Calculated properties

Within HSE06 on r2SCAN geometries, an O atom (bonded to 2 Ga and 1 Zn at 1.84 to 1.97 Å) in amorphous InGaZnO4 (defect-free, quenched sample 2) (remark: such values missed their lab check; a learned potential made the glass) is found to have a ¹⁷O QCC (C_Q) of -4.96 MHz.
Within HSE06 on r2SCAN geometries, an O atom (bonded to 4 In; 3.40 Å from the defect) at an O vacancy holding one H (charge +1; as H on metal; the missing O was bonded to 3 In and 1 Zn; nearest metals In at 2.0 Å, Zn at 2.5 Å, In at 2.6 Å, In at 2.8 Å and In at 3.0 Å) in amorphous ternary oxide containing indium and zinc in a mole ratio of 5 to 1 (remark: such values missed their lab check; a learned potential made the glass) is found to have a ¹⁷O QCC (C_Q) of 3.58 MHz.
An O atom (bonded to 1 In and 3 Zn; 3.45 Å from the defect) at interstitial H (charge +1; as a hydroxyl; nearest metals Zn at 2.5 Å, Zn at 2.5 Å, Zn at 2.6 Å, Zn at 2.6 Å and Zn at 2.6 Å) in amorphous ternary oxide containing indium and zinc in a mole ratio of 1 to 3 was studied in HSE06 on r2SCAN geometries (remark: such values missed their lab check; a learned potential made the glass; includes a lasting rearrangement of the glass), where its ¹⁷O QCC (C_Q) equals 1.83 MHz.
An O atom (bonded to 3 In and 1 Zn; 3.10 Å from the defect) at interstitial H (charge +1; as a hydroxyl; nearest metals Zn at 2.2 Å, Zn at 2.4 Å, Zn at 2.5 Å, In at 2.6 Å and In at 2.7 Å) in amorphous ternary oxide containing indium and zinc in a mole ratio of 1 to 1 was studied in LAK on r2SCAN geometries (remark: such values missed their lab check; a learned potential made the glass; includes a lasting rearrangement of the glass), where its ¹⁷O QCC (C_Q) equals 2.83 MHz.
An O atom (of a hydroxyl; neighbours Ga at 2.00 Å (which has 4 O), In at 2.05 Å (6 O); H at 0.979 Å; 0.98 Å from the defect) at interstitial H (charge -1; as a hydroxyl; nearest metals Ga at 2.5 Å, In at 2.6 Å, Ga at 2.7 Å, Ga at 3.0 Å and Ga at 3.1 Å) in amorphous ternary oxide containing indium and gallium in a mole ratio of 1 to 5 was studied in LAK on r2SCAN geometries (remark: such values missed their lab check; a learned potential made the glass; metals trap two of the electrons, and in HSE06 such forms are almost never as stable as charge +1; the sign means little, as η is near 1), where its ¹⁷O QCC (C_Q) equals -6.35 MHz and its asymmetry parameter of the nuclear quadrupole interaction equals 0.87.
An O atom (bonded to 2 In and 1 Zn; to 3 In and 1 Zn without the defect; 1.71 Å from the defect) at interstitial H (charge +1; as a hydroxyl; nearest metals Zn at 2.3 Å, In at 2.6 Å, In at 2.6 Å, Zn at 2.6 Å and In at 3.0 Å) in a-InGaZnO (In:Ga:Zn = 4:2:3) was studied in r²SCAN (remark: such values missed their lab check; a learned potential made the glass; the structure isn't a minimum in HSE06; includes a lasting rearrangement of the glass), where its ¹⁷O QCC (C_Q) equals 3.73 MHz and its asymmetry parameter of the nuclear quadrupole interaction equals 0.50.
Within HSE06 on r2SCAN geometries, an O atom (bonded to 2 In and 2 Zn; 2.72 Å from the defect) at an O vacancy holding one H (charge +1; as H on metal; the missing O was bonded to 2 In and 2 Zn; nearest metals Zn at 1.9 Å, In at 2.1 Å, In at 2.3 Å, Zn at 2.9 Å and Zn at 3.5 Å) in amorphous ternary oxide containing indium and zinc in a mole ratio of 1 to 2 (remark: such values missed their lab check; a learned potential made the glass) is found to have a ¹⁷O QCC (C_Q) of -2.05 MHz.
An O atom (bonded to 2 In and 2 Zn; 3.13 Å from the defect) at an O vacancy (charge 0; the missing O was bonded to 3 In and 1 Zn; nearest metals In at 1.7 Å, In at 2.1 Å, Zn at 2.3 Å, In at 2.4 Å and Zn at 3.3 Å) in a-InGaZnO (In:Ga:Zn = 4:1:1) was studied in HSE06 on r2SCAN geometries (remark: such values missed their lab check; a learned potential made the glass; it may ionize in a larger cell; the sign means little, as η is near 1), where its ¹⁷O QCC (C_Q) equals 2.66 MHz.
Within LAK on r2SCAN geometries, an O atom (bonded to 2 Ga and 1 Zn; 2.86 Å from the defect) at interstitial H (charge -1; as a hydroxyl; nearest metals Ga at 2.3 Å, Ga at 2.4 Å, Ga at 2.4 Å, Ga at 2.9 Å and Ga at 3.0 Å) in amorphous ternary oxide containing gallium and zinc in a mole ratio of 5 to 1 (remark: such values missed their lab check; a learned potential made the glass; metals trap two of the electrons, and in HSE06 such forms are almost never as stable as charge +1) is found to have a ¹⁷O QCC (C_Q) of 4.63 MHz.
Within LAK on r2SCAN geometries, an O atom (bonded to 1 In and 2 Ga; 3.89 Å from the defect) at an O vacancy holding one H (charge -1; as H on metal; the missing O was bonded to 1 In, 1 Ga and 1 Zn; nearest metals Zn at 1.8 Å, In at 2.3 Å, Ga at 2.8 Å, Zn at 3.2 Å and Ga at 3.5 Å) in a-InGaZnO (In:Ga:Zn = 1:3:2) (remark: such values missed their lab check; a learned potential made the glass; metals trap two of the electrons, and in HSE06 such forms are almost never as stable as charge +1; includes a lasting rearrangement of the glass) is found to have a ¹⁷O QCC (C_Q) of 5.31 MHz.
An O atom (bonded to 3 Ga; 2.31 Å from the defect) at interstitial H (charge -1; as a hydroxyl; nearest metals Ga at 2.3 Å, Zn at 2.4 Å, Ga at 2.7 Å, Ga at 2.8 Å and Zn at 2.9 Å) in amorphous ternary oxide containing gallium and zinc in a mole ratio of 1 to 2 was studied in r²SCAN (remark: such values missed their lab check; a learned potential made the glass; metals trap two of the electrons, and in HSE06 such forms are almost never as stable as charge +1), where its ¹⁷O QCC (C_Q) equals 5.37 MHz and its asymmetry parameter of the nuclear quadrupole interaction equals 0.30.
An O atom (neighbours In at 2.13 Å (which has 5 O), In at 2.21 Å (5 O), In at 2.23 Å (6 O), In at 2.27 Å (6 O); 2.52 Å from the defect) at interstitial H (charge -1; as H on metal; nearest metals Zn at 1.5 Å, In at 2.0 Å, In at 3.3 Å, Zn at 3.6 Å and In at 3.7 Å) in a-InGaZnO (In:Ga:Zn = 1:1:2) was studied in r²SCAN (remark: such values missed their lab check; a learned potential made the glass; usually not the lowest form at this charge; includes a lasting rearrangement of the glass), where its ¹⁷O QCC (C_Q) equals -3.34 MHz and its asymmetry parameter of the nuclear quadrupole interaction equals 0.44.
Within HSE06 on r2SCAN geometries, an O atom (bonded to 1 In, 1 Ga and 2 Zn; 3.84 Å from the defect) at interstitial H (charge -1; as a hydroxyl; nearest metals Zn at 2.5 Å, Zn at 2.6 Å, Zn at 2.7 Å, Ga at 2.8 Å and Ga at 2.8 Å) in amorphous In-Ga-Zn oxide (In:Ga:Zn = 1:3:6) (remark: such values missed their lab check; a learned potential made the glass; metals trap two of the electrons, and in HSE06 such forms are almost never as stable as charge +1; the sign means little, as η is near 1) is found to have a ¹⁷O QCC (C_Q) of -3.65 MHz.
Within r²SCAN, an O atom (bonded to 2 In, 1 Ga and 1 Zn; 2.48 Å from the defect) at interstitial H (charge -1; as H on metal; nearest metals In at 1.8 Å, Zn at 1.9 Å, In at 2.7 Å, Zn at 2.8 Å and Zn at 3.6 Å) in a-InGaZnO (In:Ga:Zn = 5:1:3) (remark: such values missed their lab check; a learned potential made the glass; usually not the lowest form at this charge) is found to have a ¹⁷O QCC (C_Q) of -2.83 MHz and an asymmetry parameter of the nuclear quadrupole interaction of 0.54.
An O atom (bonded to 3 In and 1 Ga; 2.71 Å from the defect) at interstitial H (charge -1; as H on metal; nearest metals In at 1.9 Å, In at 2.3 Å, In at 2.7 Å, In at 3.2 Å and Ga at 3.4 Å) in amorphous ternary oxide containing indium and gallium in a mole ratio of 1 to 1 was studied in LAK on r2SCAN geometries (remark: such values missed their lab check; a learned potential made the glass; usually not the lowest form at this charge), where its ¹⁷O QCC (C_Q) equals -2.10 MHz.
Within HSE06 on r2SCAN geometries, an O atom (bonded to 3 In and 1 Zn at 1.94 to 2.14 Å) in amorphous ternary oxide containing indium and zinc in a mole ratio of 2 to 1 (defect-free, quenched sample 2) (remark: such values missed their lab check; a learned potential made the glass) is found to have a ¹⁷O QCC (C_Q) of -1.17 MHz.
Within r²SCAN, an O atom (bonded to 1 Ga and 3 Zn at 1.86 to 2.09 Å) in a-InGaZnO (In:Ga:Zn = 1:1:4) (defect-free, quenched sample 4) (remark: such values missed their lab check; a learned potential made the glass) is found to have a ¹⁷O QCC (C_Q) of -3.18 MHz and an asymmetry parameter of the nuclear quadrupole interaction of 0.77.
Within HSE06 on r2SCAN geometries, an O atom (bonded to 4 Zn; 3.16 Å from the defect) at interstitial H (charge +1; as a hydroxyl; nearest metals Zn at 2.3 Å, Zn at 2.4 Å, Zn at 2.5 Å, Zn at 2.7 Å and Zn at 2.7 Å) in amorphous Ga-Zn oxide (Ga:Zn = 1:5) (remark: such values missed their lab check; a learned potential made the glass; includes a lasting rearrangement of the glass) is found to have a ¹⁷O QCC (C_Q) of 2.30 MHz.
An O atom (bonded to 4 Zn at 1.89 to 2.02 Å) in amorphous ternary oxide containing indium and zinc in a mole ratio of 1 to 5 (defect-free, quenched sample 2) was studied in LAK on r2SCAN geometries (remark: such values missed their lab check; a learned potential made the glass), where its ¹⁷O QCC (C_Q) equals -1.42 MHz.
An O atom (bonded to 1 In and 2 Ga; 3.44 Å from the defect) at an O vacancy holding one H (charge -1; as H on metal; the missing O was bonded to 1 In and 2 Ga; nearest metals Ga at 1.7 Å, Ga at 1.9 Å, In at 2.0 Å, In at 3.2 Å and Ga at 3.2 Å) in amorphous ternary oxide containing indium and gallium in a mole ratio of 3 to 1 was studied in r²SCAN (remark: such values missed their lab check; a learned potential made the glass; it may ionize in a larger cell; metals trap two of the electrons, and in HSE06 such forms are almost never as stable as charge +1), where its ¹⁷O QCC (C_Q) equals 6.03 MHz and its asymmetry parameter of the nuclear quadrupole interaction equals 0.16.
An O atom (bonded to 1 In and 2 Ga at 1.84 to 2.27 Å) in a-InGaZnO (In:Ga:Zn = 1:2:1) (defect-free, quenched sample 3) was studied in r²SCAN (remark: such values missed their lab check; a learned potential made the glass), where its ¹⁷O QCC (C_Q) equals 4.38 MHz and its asymmetry parameter of the nuclear quadrupole interaction equals 0.26.
An O atom (bonded to 2 In, 1 Ga and 1 Zn; to 1 In, 1 Ga and 1 Zn without the defect; 2.49 Å from the defect) at interstitial H (charge -1; as H on metal; nearest metals Ga at 1.6 Å, Ga at 2.4 Å, Zn at 2.4 Å, Zn at 2.9 Å and In at 3.2 Å) in a-InGaZnO (In:Ga:Zn = 5:1:6) was studied in LAK on r2SCAN geometries (remark: such values missed their lab check; a learned potential made the glass; usually not the lowest form at this charge), where its ¹⁷O QCC (C_Q) equals 3.00 MHz.
An O atom (bonded to 2 In and 1 Ga; to 1 In, 1 Ga and 1 Zn without the defect; 2.48 Å from the defect) at interstitial H (charge -1; as H on metal; nearest metals Zn at 1.6 Å, In at 2.1 Å, Zn at 2.5 Å, Ga at 2.5 Å and Zn at 3.2 Å) in amorphous In-Ga-Zn oxide (In:Ga:Zn = 2:1:2) was studied in HSE06 on r2SCAN geometries (remark: such values missed their lab check; a learned potential made the glass; usually not the lowest form at this charge; includes a lasting rearrangement of the glass), where its ¹⁷O QCC (C_Q) equals -4.23 MHz.
Within HSE06 on r2SCAN geometries, an O atom (bonded to 3 In; 3.53 Å from the defect) at interstitial H (charge +1; as a hydroxyl; nearest metals Ga at 2.4 Å, In at 2.6 Å, In at 2.9 Å, In at 2.9 Å and In at 3.1 Å) in a-InGaZnO (In:Ga:Zn = 3:2:1) (remark: such values missed their lab check; a learned potential made the glass; includes a lasting rearrangement of the glass) is found to have a ¹⁷O QCC (C_Q) of 5.25 MHz.